Calculations on a surface Al atom (bonded to 3 O, and to N of the adsorbate; 0.3 Å above the adsorbate-free surface's top heavy atom) beside intact adsorbed SiH2(NEt2)2 on bare alpha-Al₂O₃ (0001) (adsorbed at an areal density of 0.73/nm²) with HSE06 ΔSCF on r2SCAN+rVV10 geometries (remark: its lab check passed, but had no case like this; partly dissociated, with a bond stretched by over 18%; its calibration, in a metal, may not carry over) yield a binding energy E_b of the aluminum 2p3/2 level with respect to the vacuum level of the surface without adsorbates (calibrated to one measured line) of 77.74 eV.